formula  symmetry  system  functional  result  lab value
Heusler TiCo₂Al  Fm3̄m  +1% [001] uniaxial strain  SevenNet-0 (machine-learned potential)  volume 12.4 Å³/atom  -
C2H4N4  P21/c  at 0.5 GPa  r²SCAN+D3(BJ)  lowest optical phonon at the zone centre (negative if imaginary) 41.81 cm⁻¹  -
triclinic La₄BiAs₂Te  P1̄  -  PBEsol  volume 31.2 Å³/atom  -
trigonal Cd₂Mg₆S₅Te₃  P3m1  -1% isotropic strain within the (0001) plane  PBEsol  mean electron effective mass 0.21 m_e  -
trigonal AgSnSb  P3m1  +0.5% isotropic strain within the (0001) plane  PBEsol  volume 24.5 Å³/atom  -
Xe  Fm-3m  started as R-3m  DD-RSH-CAM  computed band gap 10.31 eV  Xe (solid): band gap = 9.28 eV (Wannier exciton series limit, exciton absorption spectra)
orthorhombic TaNi₂B₄  Immm  at 4.5 GPa  HSE06  computed band gap 0.00 eV  -
monoclinic PbCd₃S₄  Cc  -  HSE06  computed band gap 1.92 eV  -